ZnPb4SSe4 (Imm2)
functional: HISS
volume per atom: 27.3 Å3/atom

YP₅ (P2₁/m, No. 11), -0.8% uniaxial strain along [010]
functional: PBEsol
volume per atom: 19.5 Å3/atom

KCdSbCl6 (P312), -1% biaxial strain in the (0001) plane
functional: optPBE-vdW
volume per atom: 30.6 Å3/atom

MgY₂Cu (P4/mmm, No. 123)
functional: LAK
volume per atom: 25.2 Å3/atom